At the r2SCAN level, Sn4SSeTe2 [R3m] shows a unit cell dimension a of 4.334 Å, a unit cell dimension c of 43.51 Å, a mass density of 5.920 g/cc, an average nearest-neighbor distance of 2.948 Å, a smallest first-neighbour distance of selenium of 2.894 Å and a largest Se–ligand distance in the first coordination shell of 3.214 Å.
At the r2SCAN level, Al₄As₃Bi [Amm2] (keeping the Ga₄As₃Bi lattice) (remark: without LO-TO splitting) shows a maximum zone-center phonon frequency (no LO-TO splitting) of 374 cm-1.
According to r2SCAN, ordered In₀.₅Ga₀.₅P₀.₅As₀.₅ [P222₁] has a Voigt–Reuss–Hill shear modulus of 39.91 GPa, an E_VRH of 100.6 GPa, a ν (Hill average) of 0.260, a calculated Vickers hardness (empirical relation) of 6.026 GPa and a polycrystalline longitudinal elastic wave velocity v_l of 4.968 km s⁻¹.
At the LDA level, Ta₂AlCo₅ [C222] (ε = +2.4% along [100], all other strain components zero) shows a density of states N(E) averaged over approximately E_F ± 0.2 eV of 1.025 states/eV per atom, a spin polarization near the Fermi level of -27.32 % and a highest spin magnetic moment among all atomic sites of 0.887 μ_B.
According to optPBE-vdW, Y₂PdAg [P4/mmm] ((110) plane strained biaxially by -2%) (remark: doubtful) has a density of states N(E) averaged over approximately E_F ± 0.2 eV of 0.803 states/eV per atom and a mean magnitude of the group velocity on the Fermi surface of 4.572 10⁵ m/s.
At the r2SCAN level, Ta₂W [I4/mmm] shows a density of states N(E) averaged over approximately E_F ± 0.2 eV of 0.890 states/eV per atom, a mean magnitude of the group velocity on the Fermi surface of 5.463 10⁵ m/s, a Voigt–Reuss–Hill shear modulus of 60.27 GPa, an E_VRH of 166.5 GPa, an elastic modulus C11 of 345.1 GPa and an elastic modulus C12 of 168.1 GPa.
At the r2SCAN level, CaMgSi₂Ge [Pm] shows an E_f of -0.1 eV per atom.
According to PBEsol, TaSbV₂O₁₀ [Amm2] (remark: without LO-TO splitting) has a maximum zone-center phonon frequency (no LO-TO splitting) of 985 cm-1.
According to r2SCAN, AgTlSe₂O₈ [C2/m] has an electron effective mass of 0.43 mₑ.
According to PBEsol, VMoN₂ [P312] has a lowest optical-branch frequency at the BZ center (negative for an imaginary mode) of 183.6 cm-1, a phonon resistivity ρ_ph perpendicular to c at room temperature of 21.10 μΩ·cm, a phonon-induced electrical resistivity in the c direction at room temperature of 26.53 μΩ·cm, an EPC constant λ of 0.834 and a 300 K electron mean free path of 3.519 nm.
At the HSE06 level, V7Re [I4/mmm] shows a density of states N(E) averaged over approximately E_F ± 0.2 eV of 0.996 states/eV per atom.
According to SOGGA11, Sc₂RuAl [Fm3̄m] has a volume of 18 Å3/atom.
According to HISS, AuGaSSe [I2₁2₁2₁] has a theoretical energy band gap of 1.3 eV.
At the PBEsol level, In₅As₃SO₂ [Pmm2] shows a volume of 26 Å3/atom.
According to HSE06, Fr₂Ag₃Cl₅ [C2/m] has an E_f of -1.2 eV per atom.
According to r2SCAN, zinc-blende SiGe [F-43m] has a ν (Hill average) of 0.198, a calculated Vickers hardness (empirical relation) of 9.710 GPa, a polycrystalline longitudinal elastic wave velocity v_l of 6.591 km s⁻¹, a v_t (polycrystal) of 4.047 km s⁻¹ and a Debye temperature from elastic constants of 479.7 K.
According to PET-OMat-S (machine-learned potential), Zn4CuSi [P4/mmm] (remark: without LO-TO splitting) has a maximum zone-center phonon frequency (no LO-TO splitting) of 252 cm-1.
According to N12, CsAgO₂ [Pmmm] has a Voigt–Reuss–Hill shear modulus of 18.36 GPa, an E_VRH of 47.71 GPa, a ν (Hill average) of 0.299, a polycrystalline longitudinal elastic wave velocity v_l of 3.343 km s⁻¹ and a v_t (polycrystal) of 1.789 km s⁻¹.
At the r2SCAN+SOC level, Ir₃Cu [Pmmm] shows a volume of 14 Å3/atom.
According to HSE06, Ir₂CuZn [P4mm] (ε = +1.5% along [100], all other strain components zero) has a density of states N(E) averaged over approximately E_F ± 0.2 eV of 0.470 states/eV per atom, a mean magnitude of the group velocity on the Fermi surface of 4.897 10⁵ m/s, a strain energy per atom of 3.801 meV per atom and a σ (uniaxial, tension positive) of 5.929 GPa.
At the PBEsol level, SrAgSi [P6₃/mmc] shows an elastic modulus C33 of 67.84 GPa, an elastic modulus C44 of 28.11 GPa, a ν (Hill average) of 0.303, a polycrystalline longitudinal elastic wave velocity v_l of 4.265 km s⁻¹, a v_t (polycrystal) of 2.269 km s⁻¹ and a Debye temperature from elastic constants of 260.1 K.
According to optB88-vdW, HfTiZn [P4/nmm] has a volume of 18 Å3/atom.
According to PET-OMat-S (machine-learned potential), ZrNiCuAl [P3̄m1] has a Voigt–Reuss–Hill shear modulus of 61.91 GPa, an E_VRH of 160.7 GPa, a total energy with respect to the F4̄3m structure of 0.77 meV per atom, a ν (Hill average) of 0.298, a polycrystalline longitudinal elastic wave velocity v_l of 5.700 km s⁻¹ and a v_t (polycrystal) of 3.057 km s⁻¹.
At the PBEsol level, ordered Ta₀.₅Nb₁.₅Sn [Amm2] shows an E_f of -0.2 eV per atom.
At the rVV10 level, ZrHf₂Se₄Te₂ [P3m1] (remark: without LO-TO splitting) shows a maximum zone-center phonon frequency (no LO-TO splitting) of 233 cm-1.
According to SOGGA, Al₂B₃P₄Sb [R3m] has a volume of 16 Å3/atom.
According to r2SCAN+D3(BJ), VPtS₃Se [P3m1] has an elastic modulus C13 of 21.72 GPa, an elastic modulus C33 of 29.79 GPa, an elastic modulus C44 of 16.63 GPa, a highest spin magnetic moment among all atomic sites of 1.272 μ_B and a ν (Hill average) of 0.313.
At the HSE06 level, La₃Bi₂Se [Immm] shows a volume of 34 Å3/atom.
According to r2SCAN+SOC, Pb₅C₂Ge₃ [R3m] (at p = 4 GPa) has a volume of 25 Å3/atom.
At the HSE06 level, BaRh₂Sn [R3̄m] shows a lowest optical-branch frequency at the BZ center (negative for an imaginary mode) of 57.28 cm-1.
According to PET-OMat-S+D3(BJ) (machine-learned potential), Na4BaSb2 [R-3m] has an incompressibility of 25 GPa.
According to r2SCAN, Ti₄Pd₃PtGe₄ [P4̄3m] has a signed birefringence (n_ε − n_ω) of 0.000.